Simulation summary

β-Si$_3$N$_4$(0001) surface with 6.0 NH$_2$/nm² and 6.0 NH/nm², reaction N-H* + SiHMe(OEt)2 → N-SiHMe(OEt)* + EtOH (first ligand exchange), 1.50 nm² supercell | r2SCAN+rVV10 | length of the newly formed Si–N bond in the product 1.70 Å